Simulation summary

r²SCAN run on Li3VO4 (Pnma), at 300 K finished: third-order anharmonic force in classically sampled thermal configurations as a percent of the harmonic force = 17, percent 4-phonon contribution to τ⁻¹ of heat-carrying phonons = 7, percentage of lattice thermal conductivity from wave-like tunnelling = 5
r2SCAN+SOC run on GaBiO3 (R3c), conduction electrons finished: Seebeck coefficient at 300 K and a carrier concentration of 1e+18 cm⁻³ = -548 μV/K, Seebeck coefficient at 300 K and a carrier concentration of 1e+19 cm⁻³ = -351 μV/K, Seebeck coefficient at 300 K and a carrier concentration of 1e+20 cm⁻³ = -166 μV/K, Seebeck coefficient at 300 K and a carrier concentration of 1e+21 cm⁻³ = -47 μV/K
r²SCAN run on double perovskite TiCa2SiO6, 1s core orbital of oxygen, reference: IrO2, in space group 136 finished: binding energy below the valence band edge = 528.58 eV, core-level shift = -1.42 eV, ΔBE (initial-state contribution) = -3.13 eV, final-state contribution to the core-level shift = 1.70 eV
r2SCAN and r2SCAN+rVV10 run on SmNa3Br6 (R-3) finished: high-frequency relative permittivity = 2.94, ε_ionic = 3.48, n = 1.71, optical birefringence = 0.046, reflectance in the transparent region below the gap = 0.069, electronic contribution to the polarizability = 29.1 Å³ per formula unit